crystal & symmetry & method & remark & bulk modulus [GPa] & lab value \\
\hline
Al$_4$RhIr$_2$Ti & R-3m & PET-OMat-S (machine-learned potential) & not the ground state & 173 & - \\
RhZr$_3$N & Cmcm & PET-MAD-S 1.6 (machine-learned potential) & - & 150 & - \\
RhLiTlKF$_6$ & F-43m & vdW-DF-C09 & - & 56 & - \\
Co$_3$Nb$_4$ & P6/mmm & PET-OMat-S (machine-learned potential) & - & 187 & - \\
CaNb2O6 & C2/m & PBEsol & - & 100 & - \\
Li$_2$SeI$_6$ & R-3 & MACE-MPA-0+D3(BJ) (machine-learned potential) & - & 17 & - \\
SnZr$_4$C$_2$Se & P-6m2 & PET-MAD-S 1.6 (machine-learned potential) & - & 126 & - \\
IrFeLaSi$_2$ & I-4m2 & PET-OMat-S (machine-learned potential) & - & 124 & - \\
Ca2RhAgN & P4/mmm & r²SCAN & - & 81 & - \\
Al$_2$Rh$_3$Mo & P4/mmm & r²SCAN & - & 239 & - \\
ordered Hf$_{0.5}$Zr$_{1.5}$Al & P-3m1 & r²SCAN & - & 110 & - \\
Sn$_7$Ru$_5$ & I4mm & MACE-MPA-0 (machine-learned potential) & - & 129 & - \\
Ni$_4$Pd$_3$Fe$_4$Mn$_3$ & P4mm & PET-OMat-S (machine-learned potential) & - & 167 & - \\
Ga$_2$AuPd$_2$ & P4/mbm & PET-OMat-S (machine-learned potential) & - & 131 & - \\
CuAl2AsSe2 & F222 & r²SCAN & - & 73 & - \\
Pd$_2$Ni$_2$Pt$_4$Mg & Imm2 & PBEsol & - & 210 & - \\
CrMn2Al & P4/mmm & PBEsol & - & 221 & - \\
Ni$_6$Fe$_5$Ge & Immm & PBEsol & - & 209 & - \\
MnRbCsI$_6$ & F-43m & r²SCAN & - & 12 & - \\
In$_3$Pt$_2$PdTi$_3$ & P-6 & r²SCAN & - & 141 & - \\
Sn$_3$Ge$_3$S$_4$Te$_2$ & Cm & PET-OMat-S (machine-learned potential) & - & 24 & - \\
ordered Mg$_{0.5}$Hg$_{0.25}$Zn$_{0.25}$Se$_{0.75}$S$_{0.25}$ & Cm & PET-OMat-S (machine-learned potential) & - & 49 & - \\
SrSi$_2$ & P-3m1 & PBEsol & - & 59 & SrSi2 (SrSi2 type, P4332): bulk modulus = 50.3 GPa \\
ordered ScTe$_{0.5}$Se$_{0.5}$ & P-6m2 & PET-OMat-S (machine-learned potential) & - & 68 & - \\
SnNi2Se3 & P-3m1 & MACE-MPA-0 (machine-learned potential) & - & 53 & - \\
Pb2CdSTe2 & P-3m1 & PBEsol & - & 53 & - \\
GaRhLa & P4/nmm & PET-MAD-S 1.6 (machine-learned potential) & - & 50 & - \\
Fe2Co7Al3 & Immm & PET-OMat-S (machine-learned potential) & - & 193 & - \\
GaHf$_2$N & R3m & PET-MAD-S 1.6 (machine-learned potential) & - & 150 & - \\
Ba$_4$GeTeIBr & P2/m & PBEsol & - & 22 & - \\
SrRhNiGa2 & I-4m2 & PBEsol & - & 80 & - \\
Be$_2$RaP$_2$ & I4/mmm & PET-MAD-S 1.6 (machine-learned potential) & - & 62 & - \\